At the GGA-PBE level, an ultrathin sheet of ordered W0.5Mo0.5Se2 shows an IP of 4.99 eV.